Simulation summary

Compound & Case & Functional & Remark & Q_Bader of C (ground state) [e] & QTAIM charge of C in the presence of the core hole, including the hole's charge [e] & Adsorbate Bader electron gain in the core-hole state (overstates charge transfer) \\
\hline
trimethylsilylated α-cristobalite SiO2(101) (2.4 OSiMe3/nm², 2.4 OH/nm²) & C atom (bonded to 2 H, C and Al; C-C 1.53 Å, C-Al 1.97 Å; one of 2 alike) of intact adsorbed AlEt3, areal coverage of 0.61 per square nanometer & r²SCAN on r²SCAN+rVV10 geometries & one of several forms of this termination & -0.63 & -1.29 & 0.11 \\